Calculated properties

DFT-r2SCAN predicts that Sr2YNi9 (R-3m) has an ωp of 2.81 eV, a vF,rms of 2.67 ×10⁵ m/s, a figure of merit ρ0λ of 18.2 ×10⁻¹⁶ Ω m², a minimum plasma energy ħω_p of 2.23 eV, a highest plasma frequency ωp in any direction of 3.06 eV and a ρ0λ along the best axis of 15.9 ×10⁻¹⁶ Ω m².
DFT-r2SCAN predicts that Mo₅Ge₃ (#140) has a mean atoms-in-molecules (AIM) charge on Mo of 0.37 e and a mean atoms-in-molecules (AIM) charge on Ge of -0.61 e.